Simulation summary

monoclinic K5H3F2 [C2/m, #12], (010) slab, 5.8 Å slab; MS1; E_vac − E_CBM: 0.63 eV
monoclinic Hg3SSe2 [Cc, #9], (010) slab, 12.8 Å slab; PBEsol; E_vac − E_CBM: 5.05 eV
In3GaSe3S, neutral Se-on-S antisite in a sheet, 32-atom cell; PBEsol (remark: doubtful); E_vac − E_CBM: 4.35 eV
rhombohedral Zn4S3Te [R3m, #160], (11-20) slab, 7.8 Å slab; HSE06; E_vac − E_CBM: 3.24 eV
scrutinyite-type SnO2, (110) slab, 11.0 Å slab; PBEsol; E_vac − E_CBM: 6.06 eV; vs expt.: SnO2 (P42/mnm): electron affinity = 4.9 eV
CsLiSeO4 [F-43m], (110) surface, 14.4 Å film; r2SCAN+rVV10; E_vac − E_CBM: 2.58 eV
monoclinic aluminum telluride Al2Te3 [Cc, #9], (010) slab, 12.7 Å slab; rev-vdW-DF2; E_vac − E_CBM: 4.14 eV
Hf2Pt3S7Se3, neutral Pt on the Hf site (next to 1 S and 5 Se) in a sheet, periodic cell with 30 atoms; r²SCAN (remark: doubtful); E_vac − E_CBM: 4.75 eV
cubic sodium palladium hydride Na2PdH6 [Fm-3m, #225], (111) slab, 16.7 Å slab; HSE06; E_vac − E_CBM: 2.28 eV
monoclinic beryllium phosphide BeP2 [P2_1/c, #14], (001) slab, 3.4 Å slab; r²SCAN; E_vac − E_CBM: 4.59 eV
cubic PtPS [P2_13, #198], (001) slab, 11.6 Å slab; sX-LDA (remark: doubtful: this k-mesh is coarse for a metal); E_vac − E_CBM: 5.50 eV
In5N2P3 [Cm], (010) surface, 7.8 Å film; HISS; E_vac − E_CBM: 4.07 eV
monoclinic Zr2TiS3Se3 [Cm, #8], two-dimensional crystal, layer number N = 1; LDA; E_vac − E_CBM: 5.63 eV
Pt4S3Se5, substitutional Bi impurity at the Pt site (site 4 of 4) in a sheet, doped with 12.5% bismuth; r²SCAN (remark: doubtful); E_vac − E_CBM: 5.00 eV
trigonal GeGaSbSe [P3m1, #156], two-dimensional crystal, 2 layers thick; HSE06+D3 (remark: doubtful); E_vac − E_CBM: 4.15 eV
SrZnOTe [Cmc21], (100) surface, 8.5 Å film; r²SCAN; E_vac − E_CBM: 2.35 eV